Calculated properties

[ωB97X-D3(BJ)] reactant complex of the gas-phase protolysis Al(CH3CH(CH3)O)(CH3)2 + PH3 → Al(CH3CH(CH3)O)(CH3)(PH2) + CH4, calculated as a singlet: ΔS(298 K, 1 bar) relative to separated reactants = -152.5 J/(mol K), sum of Hirshfeld atomic charges Σq over the fragment from reactant 1 = -0.26 e
[r2SCAN ΔSCF on r2SCAN+rVV10 geometries] bare Cu(100) slab, As atom (bonded to 3 H, and to Cu of the surface) of intact adsorbed AsH3, adsorbed at an areal density of 0.99/nm² (remark: not checked against measurements): As 3d5/2 BE shift from As with 3 bonded H neighbors in AsH3 vapor (WF of the adsorbate-free surface added) = -1.53 eV, initial-state As 3d5/2 binding energy shift (vs. As bound to 3 H in gaseous AsH3, work function of the adsorbate-free surface added) = 1.59 eV, final-state (FS) term of the As 3d5/2 CLS (ref. As bound to 3 H in AsH3 gas, adsorbate-free surface WF added) = -3.12 eV